Simulation summary

Within PBEsol on HSE06 geometries, the model's 16 Al atoms bonded to five O in the amorphous Al2O3 in a stack of Al₂O₃ on arsenic-terminated (001) In₀.₅Ga₀.₅As (remark: atoms' shifts narrowly missed their lab check; one small model of the interface; the alloy is an ordered stand-in; the frozen core made Al's shifts 12% off in test molecules) is found to have an average initial-state aluminum 2p core-level binding energy shift with respect to the mean line position within the amorphous Al₂O₃ of -0.04 eV, a lowest value of the initial-state Al 2p core-level shift (CLS) with the mean line inside the a-Al₂O₃ layer taken as zero of -0.67 eV and an Al 2p ΔBE_max (initial state, vs. a-Al₂O₃ interior mean) of 0.67 eV.